SevenNet-0 (machine-learned potential) run on Na2Cu2ZrSe4 in #12 finished: cell volume per atom = 21.4 Å3/atom
PET-OMat-S+D3(BJ) (machine-learned potential) run on MgHgZn2Se4 in #121 (remark: without LO-TO splitting) finished: maximum zone-center phonon frequency (no LO-TO splitting) = 314 1/cm
HSE06 hybrid DFT run on Fe2NiZnC in #123 (remark: doubtful: the run may have ended in a false, metastable or unconverged electronic or spin state) finished: ΔE_mix vs. Pm-3m Fe3ZnC and Pm-3m Ni3ZnC = -49.58 meV per atom
HSE06 hybrid DFT run on Ta3RuN4 in P-3m1, on the lattice of Mo3RuN4 finished: computed band gap = 0.00 eV
DFT (PBEsol) run on Ga6N2P2SbAs in #1 (remark: without LO-TO splitting) finished: maximum zone-center phonon frequency (no LO-TO splitting) = 582 1/cm
DFT (PBEsol) run on Cs4Au2PSb in #38 finished: v_t (polycrystal) = 0.938 km/s, Debye temperature derived from elastic moduli = 94.35 K
r2SCAN meta-GGA run on SrPdZnGa in R3m finished: bulk resistivity at room temperature = 26.5 micro-ohm cm
HSE06 hybrid DFT run on Ta3NbRh4 in #139 finished: computed band gap = 0.00 eV
SevenNet-0 (machine-learned potential) run on Cs2AuI in #166 finished: elastic stiffness coefficient c44 = 5.22 GPa, Hill-averaged Poisson ratio = 0.378, isotropic aggregate V_P = 1.545 km/s, v_t (polycrystal) = 0.683 km/s, Debye temperature derived from elastic moduli = 60.14 K
SevenNet-l3i5 (machine-learned potential) run on KGaSnSeS3 in #1 finished: cell volume per atom = 30.5 Å3/atom
r2SCAN meta-GGA run on Zr5Co in P4/mmm, on the lattice of Ti5Co finished: mean nearest-neighbour distance = 2.720 angstrom, average distance from the Zr site to its first coordination shell = 2.869 angstrom
HSE06 hybrid DFT run on cubic spinel CdIn2O4, under biaxial strain of +2% in the (110) plane, other dimensions fixed finished: computed band gap = 2.31 eV
HISS+SOC run on Hf3WCN3 in #38 finished: cell volume per atom = 11.3 Å3/atom
mBEEF run on K2Li2SeTe in #99 finished: E_f = -1.29 eV atom⁻¹
DFT (PBEsol) run on K2OsO2Br3Cl in #42 (remark: doubtful: the cell and its end members may not have kept one structure) finished: ΔE_mix vs. I4/mmm K2OsO2Cl4 and I4/mmm K2OsO2Br4 = 2.425 meV per atom
DFT-LDA run on In2GeS in I-42d finished: cell volume per atom = 26.5 Å3/atom